tetragonal Ru5FeSc2B2 (P4/mbm, #127) was studied in r2SCAN meta-GGA, where its elastic constant (C11) equals 340 GPa, its elastic constant (C12) equals 179 GPa, its elastic constant (C13) equals 151 GPa, its elastic constant (C33) equals 390 GPa, its elastic constant (C44) equals 118 GPa and its elastic constant (C66) equals 107 GPa.
orthorhombic ZnNi2ScY (Imm2, #44) was studied in r2SCAN meta-GGA, where its elastic constant (C44) equals 22.3 GPa, its elastic constant (C55) equals 35.7 GPa and its elastic constant (C66) equals 57.5 GPa.